Computed values

Q: What does WC give for NaPSe2 in R3m (remark: doubtful: the gap is so narrow that the bands may be inverted)?
A: The effective mass of electrons is 0.14 m_0.